- AgCu6Si in P-6m2, No. 187: TM (remark: doubtful: it includes the strain energy of another functional's geometry) formation energy -0.02 eV/atom
- cubic cadmium peroxide in Pa-3, No. 205, -3.6% biaxial strain in the (110) plane, other dimensions held: HSE06 hybrid DFT calculated band gap 3.29 eV
- Sr2Hf3O8 in C2/m, at 1.5 GPa: r2SCAN meta-GGA lowest optical phonon at the zone centre (negative if imaginary) 88.52 cm⁻¹, mean electronic relative permittivity 3.547, long-wavelength refractive index (mean over directions) 1.883
- InGa6As4Sb3 in Cm: DFT (PBEsol) calculated band gap 0.00 eV